Calculated properties

Crystal & Space group & Case & Theory & Remark & Result \\
\hline
OH-terminated m-HfO$_2$($\bar{1}$11) (terminal OH: 2.3 nm⁻², bridging OH: 2.3 nm⁻²) & - & O atom (bonded to C, and to Hf of the surface) of intact adsorbed HCOOH, surface coverage 0.76 nm⁻² & r2SCAN ΔSCF on r2SCAN+rVV10 geometries & its lab check passed, but had no case like this; at best metastable, as a reacted form is lower & O 1s XPS binding energy referred to the vacuum level of the surface before adsorption and calibrated to a single measured peak 537.84 eV; O 1s relative binding energy (substrate line set to zero) 2.63 eV; initial-state part of BE(O 1s) − BE(substrate O 1s) 1.23 eV; final-state component of the O 1s CLS (referenced to the substrate line) 1.40 eV \\
TaC & Fm-3m & Mn migration by the vacancy mechanism, on C's site, paired with a vacancy of C & RPBE on r2SCAN geometries & the same calculation in r2SCAN missed its lab check & diffusion activation energy at constant vacancy concentration 1.77 eV \\
α-Al2O3 & R-3c & C on Al's site next to interstitial H, charge +1, spin 1/2, about C1 symmetry, nucleus: Al with 6 O at 1.76 to 2.17 Å, 3.14 Å from the atom with the most spin & DD-PBE0 on HSE06 geometries & this charge is never the stable one & e²qQ/h of ²⁷Al 8.08 MHz; local spin population from Voronoi analysis 0.007 electrons \\
[RuOF$_3$(OH)(H$_2$O)](aq) & - & octahedral coordination, spin singlet & B3LYP-D4/C-PCM with 12 explicit outer waters & a closed shell was kept, though an open one is lower & average ruthenium–fluorine bond length 1.930 Å; ⟨r(Ru–O$_{oxo}$)⟩ 1.626 Å; average Ru–O(hydroxide) bond length 1.836 Å; average ruthenium–water bond length 2.148 Å; number of hydrogen bonds donated to outer-sphere water molecules 3; number of H-bonds accepted by the solute from the outer waters 2 \\
amorphous InGaZnO4 of low density (5.24 g/cm³) & - & O atom (bonded to 1 In, 1 Ga and 1 Zn; 2.71 Å from the defect) at an O vacancy holding one H (charge +1; as H on metal; the missing O was bonded to 2 In, 1 Ga and 1 Zn; nearest metals Ga at 1.8 Å, Zn at 2.0 Å, In at 2.5 Å, In at 3.1 Å and In at 3.7 Å) & r2SCAN & such values missed their lab check; a learned potential made the glass & ¹⁷O quadrupole coupling C_Q (eQV_zz/h) 5.25 MHz; EFG asymmetry parameter η 0.28 \\
polar orthorhombic (Pca21) HfO2 with La on 6.25% of the cation sites and F on 3.12% of the anion sites & - & stress-free, one quasi-random Hf30La2O62F2 cell, single domain, axis 1 the long one and 3 along the polarization as counted from fluorite & LDA & not checked against measurements & second-order elastic constant C44 89 GPa; second-order elastic constant C55 89 GPa; second-order elastic constant C66 127 GPa \\
5-layer stack of WSe2 in AbA BcB AbA BcB CaC stacking & - & stacking sequence read from the bottom up, capital letters denote anions & HSE06 on r2SCAN+rVV10 geometries & not checked against measurements & vacuum-aligned CBM at fractional position 0.56 along Γ→K (top-side vacuum reference) -3.657 eV; projected weight of the lowest-energy conduction band state on layer 1 from the bottom 10 %; projected weight of the lowest-energy conduction band state on layer 2 from the bottom 24 %; projected weight of the lowest-energy conduction band state on layer 3 from the bottom 38 %; projected weight of the lowest-energy conduction band state on layer 4 from the bottom 21 %; projected weight of the lowest-energy conduction band state on layer 5 from the bottom 5 % \\
Ge-O bond breaking by HF(aq) in GeO$_2$ modeled as a Ge(OH)$_2$F-OGe(OH)$_3$ cluster & - & 3 additional explicit waters, etchant concentration 1 mol/L, associative mechanism, alternative to the lowest-energy path located & ωB97M-V/C-PCM//B3LYP-D4 & this method missed its lab check & ΔG‡ at 25 °C (maximum rise in G from the reactants or any prior minimum) 28.6 kJ/mol \\
rutile (TiO$_2$) & - & Ge$_\text{Ti}$ center & r2SCAN & - & Ge–O nearest-neighbour bond length for charge +1 1.88 Å; germanium displacement from the lattice site in the +1 charge state 0.04 Å; Ge–O nearest-neighbour bond length for charge 0 1.89 Å; germanium displacement from the lattice site in the 0 charge state 0.00 Å \\
gaseous Ir(SiH3) & - & name: (silyl)iridium & r2SCAN-D4//ωB97X-D3(BJ) & the singlet is spin-contaminated, so the true gap is probably about twice this & ΔE(triplet → singlet) excluding zero-point energy 0.23 eV \\
Mo & Im$\bar{3}$m, no. 229 & freestanding 0.63-nm-thick (100)-oriented thin film, 4-atomic-layer slab, ordered Cl adsorption on the top side at a coverage of 10.1 × 10¹⁴ atoms/cm², conduction along [011] at 300 K & RPBE on rescaled r2SCAN geometries & not checked against measurements; the adsorbed atoms are so close that they probably repel and overlap & ballistic conductance per unit width at E − E$_F$ = -0.2 eV 7.64 G₀/nm; ballistic conductance per unit width at E − E$_F$ = -0.1 eV 6.17 G₀/nm; ballistic conductance per unit width at E − E$_F$ = +0.1 eV 6.86 G₀/nm; ballistic conductance per unit width at E − E$_F$ = +0.2 eV 7.47 G₀/nm \\
clean Ge0.875Sn0.125(001)-2×1, strained to the lattice of Ge (−1.9%) & - & reaction AsH3(g) → AsH2* + H* (dissociative adsorption) at the two atoms of one dimer (bare Ge and bare Ge), 2.56 nm² cell & RPBE//r2SCAN+rVV10 & not checked against measurements; one random arrangement of the alloy & precursor-state adsorption energy before reaction (negative = bound) -0.19 eV; energy change on going from the separated reactants to the product -0.99 eV \\
the reaction C2H2* → 2 CH* on Ni(111) & - & - & rev-vdW-DF2 & - & length of the breaking C-C bond at the TS 1.90 Å; imaginary frequency of the transition state (magnitude, rigid slab) 460 cm-1; net QTAIM charge on the adsorbate in the transition state -0.70 e; zero-point energy contribution to the forward activation barrier -0.06 eV \\
ClF3 adsorbed on Si(100)-(2×1), with one F on each dimer atom & - & coverage 0.85 per nm², intact & HSE06-D3//r2SCAN+rVV10 & not checked against measurements; at best metastable, as a reacted form is lower in r2SCAN+rVV10 & E$_{ads}$ (negative for stable adsorption) -0.42 eV \\
clean Si(001)-2×1, strained by +1.5% in its plane & - & reaction In (second layer) + Si (top layer) → In (top layer) + Si (second layer) (direct exchange between the top two layers; the two bonded atoms swap places directly, with no adatom or vacancy to help), 2.44 nm² cell & rev-vdW-DF2//r2SCAN+rVV10 & not checked against measurements & activation energy E$_a$ 0.96 eV; reverse barrier 1.51 eV \\
bare W(110) versus amorphous Si3N4 with 4.3 NH2 and 4.3 NH per nm² & - & initial uptake of tetrakis(dimethylamido)hafnium after the inhibitor pyrrole (100 Pa; a full layer wherever it stays), precursor at 10 Pa & transition-state theory on rev-vdW-DF2//r2SCAN+rVV10 (no better than guessing on published processes) & this method missed its lab check on sticking probabilities; first steps on ideal surfaces, not a film's selectivity; one patch of a glass that a learned potential made; the slab has a lower form; this approach missed its lab check on selectivity; uptake on Si3N4 is rough; uptake on W(110) is rough & log10 uptake rate on W(110) minus log10 uptake rate on Si$_3$N$_4$ at 150 °C -10.5; log10 uptake rate on W(110) minus log10 uptake rate on Si$_3$N$_4$ at 250 °C -8.6; log10 uptake rate on W(110) minus log10 uptake rate on Si$_3$N$_4$ at 350 °C -7.2 \\
gaseous SnMe⁻ & - & triplet, anion of: methyltin & ωB97X-D3(BJ) & - & zero-point energy 0.927 eV; lowest harmonic frequency 438 cm-1; highest normal-mode frequency (harmonic) 3099 cm-1 \\
thermal ALD of Ru on Ru(0001) from Ru(cymene)(tmm), then NH3, then H2 & - & doses: 10 Pa for 2 s then 100 Pa for 10 s then 100 Pa for 10 s, with 5 s purges, cymene: p-cymene, tmm: trimethylenemethane & a mean-field microkinetic model on optB88-vdW//rev-vdW-DF2 (worse than guessing on published processes) & this model missed its lab check; the model has no sink for the precursor's carbon, so any that stays limits growth; no growth of Ru, with solid C favoured; that may be false, as this functional puts deposition too far uphill; not yet steady & net Ru gain per ALD cycle at a substrate temperature of 100 °C 0.049 atoms/nm²; net Ru gain per ALD cycle at a substrate temperature of 200 °C 0.0085 atoms/nm² \\
reaction SnCl$_4$(g) + SiH$_3$N(CH$_3$)$_2$(g) → Sn(N(CH$_3$)$_2$)Cl$_3$(g) + SiH$_3$Cl(g) (ligand exchange) & - & - & ωB97M-V//ωB97X-D3(BJ) & not checked against measurements & ΔH of reaction at 298 K 21.7 kJ/mol; Gibbs free energy of reaction at 100 °C and 1 bar 21.1 kJ/mol; Gibbs free energy of reaction at 200 °C and 1 bar 21.4 kJ/mol; Gibbs free energy of reaction at 300 °C and 1 bar 21.7 kJ/mol; Gibbs free energy of reaction at 400 °C and 1 bar 22.2 kJ/mol \\
VRh$_3$ & Pm$\bar{3}$m, no. 221 & (001) single crystal, in-plane transport perpendicular to [100], fully diffuse surface scattering (p = 0) & r2SCAN + a Boltzmann size-effect model & not checked against measurements; its bulk resistivity comes from a calculation that missed its lab check & thin-film resistivity at 295 K and 5 nm thickness 20.8 μΩ-cm; thin-film resistivity at 295 K and 10 nm thickness 15.6 μΩ-cm; thin-film resistivity at 295 K and 20 nm thickness 12.8 μΩ-cm \\
two-atom system of uncharged Mo and Pb in free space & - & Φ = V/V$_C$, with V$_C$ the bare-nucleus Coulomb repulsion, lowest electronic state found & scalar-relativistic r2SCAN & not checked against measurements; lacks spin-orbit coupling, which matters here & Coulomb screening function at an internuclear distance of 1.1 Å 0.00425; Coulomb screening function at an internuclear distance of 1.2 Å 0.00309; Coulomb screening function at an internuclear distance of 1.3 Å 0.00226; Coulomb screening function at an internuclear distance of 1.4 Å 0.00165; Coulomb screening function at an internuclear distance of 1.5 Å 0.00119; Coulomb screening function at an internuclear distance of 1.6 Å 0.000842 \\
reaction Sc(N(CH3)2)3(g) + 6 [AlH(CH3)2]2(g) → Al3Sc(s) + 9 Al(CH3)3(g) + 3 HCN(g) + 9 H2(g) & - & - & rev-vdW-DF2 & this method missed its lab check, putting depositions too far uphill & ΔE$_{rxn}$ (electronic) 8.81 eV; thermodynamic driving force as ΔG of reaction at 200 °C, each gas at 1 bar -2.19 eV; thermodynamic driving force as ΔG of reaction at 300 °C, each gas at 1 bar -4.18 eV; thermodynamic driving force as ΔG of reaction at 400 °C, each gas at 1 bar -6.18 eV \\
h-BN on monolayer WSe2 & - & Se atom (bonded to 3 W at 2.52 Å; 1.6 Å into the monolayer WSe2 from the interface) in a stack & HSE06 ΔSCF on HSE06+D3(BJ) geometries & atoms' shifts narrowly missed their lab check; one small model of the interface & core-level Se 3d binding-energy shift (relative to the mean line inside the monolayer WSe2) 0.00 eV \\
decomposition of SiH$_2$Cl$_2$* to SiH$_2$Cl* + Cl* on the Co/Si termination of CoSi(100) in the presence of preadsorbed cobalt (20.5 atoms/nm²) & - & surface cell area 1.17 nm² & harmonic transition-state theory on RPBE//rev-vdW-DF2 & it may split as it lands; the saddle is mainly another motion than the bond's breaking; further bonds break past the saddle; the reactant is unbound in this method, so this means little & log10(k$_f$/s⁻¹) at 200 °C 11.9; log10(k$_f$/s⁻¹) at 300 °C 12.0; log10(k$_f$/s⁻¹) at 400 °C 12.0 \\